According to DFT (PBEsol), BiCuSe2 (R3m, no. 160) has a mass density of 6.883 g/cm^3, a ⟨dNN⟩ of 2.518 Å, a unit-cell parameter a of 4.076 Å, a c lattice constant of 21.65 Å and a mean radius of the first coordination shell around the selenium site of 2.394 Å.
At the rev-vdW-DF2 level, PbZnO2 (P4mm, no. 99) shows a mass density of 7.724 g/cm^3, a ⟨dNN⟩ of 2.118 Å, a unit-cell parameter a of 4.009 Å, a c lattice constant of 4.074 Å and a mean distance d_avg of the 4 nearest atoms from the Zn site of 2.033 Å.